Calculated properties

Crystal & Space group & Case & Theory & Remark & Calculated E_gap [eV] \\
\hline
BeZn4Se3Te2(100) slab & Imm2 & 4.0 Å slab & HSE06 & - & 2.97 \\
CrRu3(001) slab & Pmmn & 13.8 Å slab & r²SCAN & - & 0.00 \\
Y3PAs2 & C2/m & - & HSE06 & - & 0.00 \\
TiTaMo3(010) slab & Fmm2 & 4.5 Å slab & N12 & - & 0.00 \\
HfZrAg2(110) slab & P4mm & 4.8 Å slab & HSE06 & - & 0.00 \\
CeRu4Sn6(100) slab & I-42m & 10.3 Å slab & r²SCAN & - & 0.00 \\
Ti2Mo2N3(100) slab & I4/mmm & 4.2 Å slab & HSE06 & - & 0.00 \\
RhAsP(100) slab & P2_1 & 16.2 Å slab & HSE12 & - & 0.37 \\
Zr3TiS4Se4 & - & two-dimensional (2D) nanosheet & rev-vdW-DF2 & - & 0.18 \\
strontium mononitride & C2/m & - & TM & - & 0.00 \\
MgTaRuIr(110) slab & F-43m & 11.0 Å slab & HISS & - & 0.00 \\
SrRuGe3 & I4mm & (100) surface, 11.1 Å film & vdW-DF-cx & - & 0.00 \\
V4Fe5Al & P4/mmm & - & r²SCAN & doubtful & 0.00 \\
triiron aluminide & - & film with its surfaces parallel to the (10-10) planes, t_film ≈ 9 Å, surface ∥ parent {10-10}_hex, Mn replacing the outermost Fe & HSE06 & - & 0.00 \\
BaBi2As & C2/m & - & HSE06 & - & 0.00 \\
VCo2NiSi5 & P3m1 & (11-20) surface, 7.5 Å film & r²SCAN+rVV10 & - & 0.00 \\
Ti2VMoC4(11-20) slab & R3m & 6.0 Å slab & PBEsol & - & 0.00 \\
La2GeS5 & Pbam & - & PBEsol & - & 0.00 \\
BaYCuSe3 & P2_1/m & - & HSE06 & - & 1.57 \\
anhydrous magnesium sulfate(110) slab & I4_1/amd & 4.7 Å slab & mTASK & doubtful: the result may have an error that comes from the set-up or the analysis & 8.32 \\
LuNbSi & P4/nmm & - & HSE06 & - & 0.00 \\
YIr4Ge6 & I-42m & - & HISS & - & 0.00 \\
Ca3SiO4Br2 & P-1 & - & PBEsol & - & 4.37 \\
Ti2GaGe3 & - & film with its surfaces parallel to the (010) planes, ≈11-Å-thick layer with the outermost Ti substituted by Hf, indices in the ordered crystal's lattice basis & HSE06 & - & 0.00 \\